Calculated properties

At the r2SCAN meta-GGA level, NaAgFe2S4 [Pc] shows a highest magnetic moment on any atom of 3.36 Bohr magnetons, a magnetisation μ0M of 0.00 T and an E(lowest non-FM order) − E(FM) of -500 meV per magnetic atom. According to r2SCAN meta-GGA, Pr2Co12P7 [P-6] (remark: 4f moments left out) has a highest magnetic moment on any atom of 1.45 Bohr magnetons, a magnetisation μ0M of 0.42 T, an abs((N_↑ − N_↓)/(N_↑ + N_↓)) at EF of 75 % and an E(lowest non-FM order) − E(FM) of 22 meV per magnetic atom. At the r2SCAN+U level, NiMnPtO5 [P-1] shows a highest magnetic moment on any atom of 2.50 Bohr magnetons, a magnetisation μ0M of 0.00 T and an E(lowest non-FM order) − E(FM) of -16.7 meV per magnetic atom. According to r2SCAN meta-GGA, SrCu2F6 [C2/c] (remark: the magnetic order is undecided) has a highest magnetic moment on any atom of 0.76 Bohr magnetons, a magnetisation μ0M of 0.02 T and an E(lowest non-FM order) − E(FM) of -14 meV per magnetic atom. At the r2SCAN+U level, LiMgNiMoO4 [I-4m2] shows a highest magnetic moment on any atom of 1.70 Bohr magnetons, a magnetisation μ0M of 0.00 T and an E(lowest non-FM order) − E(FM) of -100 meV per magnetic atom. According to r2SCAN meta-GGA, Sc5Ge2 [P-1] has a highest magnetic moment on any atom of 0.32 Bohr magnetons, a magnetisation μ0M of 0.00 T, an abs((N_↑ − N_↓)/(N_↑ + N_↓)) at EF of 0.00 % and an E(lowest non-FM order) − E(FM) of -7 meV per magnetic atom. According to r2SCAN meta-GGA, BaAlRhO4 [P3] (remark: the magnetic order is undecided) has a highest magnetic moment on any atom of 0.10 Bohr magnetons, a magnetisation μ0M of 0.00 T, an abs((N_↑ − N_↓)/(N_↑ + N_↓)) at EF of 51 % and an E(lowest non-FM order) − E(FM) of 4 meV per magnetic atom. At the r2SCAN+U level, MgMn2MoO6 [R3] shows a highest magnetic moment on any atom of 4.14 Bohr magnetons, a magnetisation μ0M of 0.00 T and an E(lowest non-FM order) − E(FM) of -14 meV per magnetic atom.